compound & symmetry & system & functional & remark & result \\
\hline
LaMnSi$_2$ & Cmcm & dilute As impurity & DFT (r2SCAN) & it replaces Si & heat of solution at saturation 1.22 eV; change of volume 3.9 Å³ per solute atom \\
hafnium tritelluride (HfTe$_3$) & P2$_1$/m & dilute Ge impurity & r2SCAN+rVV10 & it replaces Hf & heat of solution at saturation 1.40 eV; change of volume 8.1 Å³ per solute atom \\
Tb$_4$Sb$_3$ & I$\bar{4}$3d & dilute Mg impurity & r2SCAN+rVV10 & it replaces Sb & heat of solution at saturation 0.86 eV; change of volume 3.1 Å³ per solute atom \\
Y2Ir2O7 & Fd-3m & dilute S solute & DFT (r2SCAN) & it replaces Ir & heat of solution at saturation 4.30 eV; change of volume -8.1 Å³ per solute atom \\
α-tungsten monoboride & - & dilute Cu impurity & DFT (r2SCAN) & it replaces W & heat of solution at saturation 1.22 eV; change of volume -1.8 Å³ per solute atom \\
ScRh6P4 & P-6 & dilute Pd solute & DFT (r2SCAN) & it replaces Rh & heat of solution at saturation 0.21 eV; change of volume 1.5 Å³ per solute atom \\
Co3B & Pnma & dilute Si solute & DFT (r2SCAN) & it replaces Co & heat of solution at saturation 0.87 eV; change of volume -0.4 Å³ per solute atom \\
CuAu-type NiPt & - & dilute Rh impurity & DFT (r2SCAN) & it replaces Pt & heat of solution at saturation 0.06 eV; change of volume -1.3 Å³ per solute atom; solute moment 1.0 μB \\
hexagonal magnesium diboride & - & dilute Ir impurity & DFT (r2SCAN) & it replaces Mg & heat of solution at saturation 0.87 eV; change of volume -6.0 Å³ per solute atom \\
ScNbB$_4$ & Immm & dilute Pd impurity & DFT (r2SCAN) & it replaces Nb & heat of solution at saturation 1.94 eV; change of volume 1.6 Å³ per solute atom \\
antiperovskite manganese copper nitride & Pm$\bar{3}$m & dilute O at the N position (O$_{\mathrm{N}}$) & DFT (r2SCAN) & - & heat of solution at saturation 1.19 eV; change of volume 1.4 Å³ per solute atom \\
Co2FeAl & Fm-3m & dilute Mn solute & DFT (r2SCAN) & it replaces Fe & heat of solution at saturation -0.10 eV; change of volume 0.1 Å³ per solute atom; solute moment 3.1 μB \\